Computed values

wurtzite AlN (No. 186), pair made of a Sc-on-Al substitution and a N-site vacancy, q = -2, S = 1/2, approximately C1 symmetry
functional: PBEsol on HSE06 geometries
sum of Al atomic spin populations: 0.45 electrons
sum of N atomic spin populations: 0.22 electrons
sum of Sc atomic spin populations: 0.33 electrons